Computed values

Task: estimate the optB88-vdW//r²SCAN+rVV10 result for the reaction N-H* + Hf(NMe2)4 → N-Hf(NMe2)3* + HNMe2 (Hf(NMe2)4 = tetrakis(dimethylamido)hafnium) at a full inhibitor layer of dichlorodimethylsilane (bound by SiMe2Cl2 + H* → SiC2H6Cl* + HCl; 2.6 per nm²) on a-Si₃N₄ slab terminated by NH₂ (4.3 nm⁻²) and NH (4.3 nm⁻²) (1.16 nm² of surface per supercell) (remark: not checked against measurements; its edge-sharing tetrahedra may be unusually reactive; one patch of a glass that a learned potential made; the slab has a lower form).
Answer: transition-state energy relative to the separated reactants 0.86 eV, barrier height measured from the adsorbed state 1.88 eV, ΔE_TS, inhibited minus uninhibited surface, each at its best site 1.80 eV, ΔE_rxn (separated reactants → adsorbed products) 0.81 eV and overall reaction energy, separated reactants to separated products 0.25 eV

Task: estimate the optB88-vdW//r²SCAN+rVV10 result for the reaction Mo(CO)6 → Mo(CO)5* + CO* at a full inhibitor layer of trimethoxy(propyl)silane (bound by Si(nPr)(OMe)3 → SiC5H13O2* + CH2O* + ½ H2; 2.0 per nm²), less one molecule per cell, on bare W(110) surface (1.48 nm² of surface per supercell) (remark: not checked against measurements; from a constrained structure, not a true saddle; the reference layer relaxed to a lower form).
Answer: transition-state energy relative to the separated reactants -3.88 eV and ΔE_TS, inhibited minus uninhibited surface, each at its best site 0.62 eV

Q: What does ωB97M-V//r²SCAN+rVV10 give for the reaction O-AlMe2* + O3 → O-AlMe(OOOMe)* (oxidant's insertion; following O-H* + AlMe3 → O-AlMe2* + CH4; the grafted Al is bonded to one O and one OH of the surface) on α-Al₂O₃(0001), hydroxylated, 15.3 bridging OH groups/nm² (slab model with a 1.37 nm² lateral cell) (remark: not checked against measurements; a barrierless path may exist; a lower path may exist; a spin crossing wasn't calculated; its electronic state is in doubt; one determinant describes ozone poorly)?
A: The transition-state energy relative to the separated reactants is -1.02 eV and the ΔE‡_rev is 2.74 eV.

Q: What does r²SCAN+rVV10 give for the reaction MoO2Cl2 → MoOCl2* + O* at a full inhibitor layer of 3-hexyne (bound by hexyne → C6H9* + ½ H2; 3.2 per nm²), less one molecule per cell, on bare Ru(0001) (1.57 nm² cell) (remark: not checked against measurements; from a constrained structure, not a true saddle)?
A: The transition-state energy relative to the separated reactants is -1.25 eV and the ΔE_TS, inhibited minus uninhibited surface, each at its best site is 1.81 eV.

Q: What does rev-vdW-DF2//r²SCAN+rVV10 give for the reaction MoOF4 → MoF4* + O* at a full inhibitor layer of aniline (bound by aniline → C6H6N* + ½ H2; 2.6 per nm²) on bare Mo(110) surface (1.54 nm² of surface per supercell) (remark: not checked against measurements; an unconfirmed saddle)?
A: The transition-state energy relative to the separated reactants is -0.22 eV and the ΔE_TS, inhibited minus uninhibited surface, each at its best site is 3.26 eV.

Task: estimate the HSE06-D3(BJ)//r²SCAN+rVV10 result for the reaction O-H* + Ru(PhEt)(Et-chd) → O-Ru(PhEt)(Et-chd·H)* (Ru(PhEt)(Et-chd) = (1-ethyl-1,4-cyclohexadiene)(ethylbenzene)ruthenium) at a full inhibitor layer of bis(dimethylamino)dimethylsilane (bound by SiMe2(NMe2)2 + H* → SiC4H12N* + C2H7N; 2.1 per nm²) on amorphous SiO₂ with 4.1 OH per 100 Å² of surface (1.45 nm² of surface per supercell) (remark: not checked against measurements; a structure isn't fully relaxed; from a constrained structure, not a true saddle; includes a rearrangement of the surface; one patch of a glass that a learned potential made; the slab has a lower form).
Answer: transition-state energy relative to the separated reactants 3.25 eV, barrier height measured from the adsorbed state 4.18 eV and ΔE_TS, inhibited minus uninhibited surface, each at its best site 4.06 eV

Task: estimate the RPBE//r²SCAN+rVV10 result for the reaction iPrOH → C3H7O* + H* (by C-H scission, on the surface's metal atoms; iPrOH = isopropanol) on TiN (100), bare (1.16 nm² of surface per supercell) (remark: r2SCAN+rVV10 missed its lab check on barriers).
Answer: transition-state energy relative to the separated reactants 2.12 eV

Task: estimate the r²SCAN+rVV10 result for the reaction HfCpCl3 → Hf(C5H5)Cl2* + Cl* (HfCpCl3 = trichloro(cyclopentadienyl)hafnium) at a full inhibitor layer of acetylacetone (enol) (bound by Hacac → C5H7O2* + ½ H2; 2.7 per nm²), less one molecule per cell, on bare Cu(111) surface (1.48 nm² of surface per supercell) (remark: not checked against measurements; the inhibitors move aside, over an unknown barrier).
Answer: transition-state energy relative to the separated reactants -1.06 eV, barrier height measured from the adsorbed state 0.06 eV, ΔE_TS, inhibited minus uninhibited surface, each at its best site 0.03 eV and ΔE_rxn (separated reactants → adsorbed products) -1.24 eV

Task: estimate the rev-vdW-DF2 on r²SCAN+rVV10 geometries result for the reaction B-C + NH3 → B-NH2 + H-C of one molecule with one B-C bond in a-SiBCN containing 8 at.% H (Si₂₈B₂₄N₅₄C₈H₁₀ cell) (single site chosen for low TS energy, bond length: 1.72 Å, attacked B coordination: 1 N + 2 C, leaving C coordination: 4 B, angles to the bond at that C: 87°, 109°, 119°) (remark: barely checked against measurements; the glass is a bond-switching model; this glass's gap and easiest reactions may be those of defects; probably about 0.2 eV too low, to judge by coupled cluster on molecules).
Answer: E(TS) − E(free molecule) − E(empty glass) 0.04 eV and activation energy relative to the molecule's lowest-energy state next to the bond 1.24 eV

Task: estimate the r²SCAN+rVV10 result for the reaction Si-F + HCl → Si-Cl + HF of one molecule with one Si-F bond in fluorosilicate glass (SiOF) with 7% F (modelled as Si36F8O68) (at one 1.58 Å bond picked for a low transition state, with the attacked Si bonded to F at 1.58, O at 1.60, O at 1.61 and O at 1.61 Å, and the leaving F to 1 Si) (remark: barely checked against measurements; the glass is a bond-switching model; probably about 0.2 eV too low, to judge by coupled cluster on molecules).
Answer: E(TS) − E(free molecule) − E(empty glass) 1.38 eV and activation energy relative to the molecule's lowest-energy state next to the bond 1.65 eV

Q: What does PBE0-D3(BJ) on r²SCAN+rVV10 geometries give for the reaction Si-CH3 + H2 → Si-H + CH4 of one molecule with one Si-CH3 bond in methylated silica glass (SiCOH) with three Si atoms for every two methyl groups (simulation cell Si₂₇C₁₈O₄₅H₅₄) (lowest value found among bonds of this type) (remark: barely checked against measurements; the glass is a bond-switching model; probably about 0.2 eV too low, to judge by coupled cluster on molecules)?
A: The E(TS) − E(free molecule) − E(empty glass) is 2.83 eV.

Q: What does r²SCAN on r²SCAN+rVV10 geometries give for the reaction Si-N + H2O → Si-OH + H-N of one molecule with one Si-N bond in amorphous hydrogenated silicon nitride (SiN:H) with 20 atomic percent hydrogen (simulation cell Si₄₄N₆₂H₂₆) (lowest value found among bonds of this type) (remark: barely checked against measurements; the glass is a bond-switching model; probably about 0.2 eV too low, to judge by coupled cluster on molecules; includes a lasting rearrangement of the glass)?
A: The E(TS) − E(free molecule) − E(empty glass) is 0.14 eV.

Q: What does optB88-vdW//r²SCAN+rVV10 give for the reaction O-H* + Hf(OtBu)4 → O-Hf(OtBu)3* + tBuOH (Hf(OtBu)4 = tetrakis(tert-butoxo)hafnium) at a full inhibitor layer of acetic acid (bound by AcOH + OH* → C2H3O2* + H2O; 6.7 per nm²), less one molecule per cell, on amorphous HfO2 with 6.7 OH per nm² (1.19 nm² cell) (remark: not checked against measurements; a higher saddle may lie on the way; a surface atom is drawn up, over an unknown barrier; an unconfirmed saddle; one patch of a glass that a learned potential made)?
A: The transition-state energy relative to the separated reactants is -0.24 eV and the ΔE_TS, inhibited minus uninhibited surface, each at its best site is 1.81 eV.

Q: What does rev-vdW-DF2//r²SCAN+rVV10 give for the reaction Si-H* + MoCl5 → Si-MoCl4* + HCl at a full inhibitor layer of butylphosphonic acid (bound by BuPO3H2 + H* → PC4H10O3* + H2; 5.1 per nm²) on Si(100)-(2×1) with two H per dimer, one on each dimer atom (1.18 nm² of surface per supercell) (remark: not checked against measurements; a surface atom is drawn up, over an unknown barrier; from a constrained structure, not a true saddle; its electronic state is in doubt; other bonds change too)?
A: The transition-state energy relative to the separated reactants is 3.41 eV, the barrier height measured from the adsorbed state is 3.99 eV and the ΔE_TS, inhibited minus uninhibited surface, each at its best site is 3.39 eV.

Task: estimate the PBE0-D3(BJ) on r²SCAN+rVV10 geometries result for the reaction Hf-O + NH3 → Hf-NH2 + H-O of one molecule with one Hf-O bond in amorphous HfSiO4 (at one 2.11 Å bond picked as typical, with the attacked Hf bonded to 6 O, and the leaving O to 1 Si and 2 Hf at angles of 92° and 135° to the bond) (remark: barely checked against measurements; a learned potential made the glass; other bonds change too; probably about 0.2 eV too low, to judge by coupled cluster on molecules; the search is unsure in glasses with a metal; the attacked bond doesn't fully break).
Answer: E(TS) − E(free molecule) − E(empty glass) 1.58 eV and activation energy relative to the molecule's lowest-energy state next to the bond 1.98 eV

Task: estimate the optB88-vdW//r²SCAN+rVV10 result for the reaction [C2H5O]* + MoCl5 → Cl* + [C2H5O]MoCl4 at a full inhibitor layer of ethanol (bound by EtOH + OH* → C2H5O* + H2O; 4.1 per nm²), less one molecule per cell, on amorphous TiO₂ with 4.1 OH per 100 Å² of surface (1.46 nm² of surface per supercell) (remark: not checked against measurements; from a constrained structure, not a true saddle; one patch of a glass that a learned potential made; the products lie above the transition state).
Answer: transition-state energy relative to the separated reactants -1.08 eV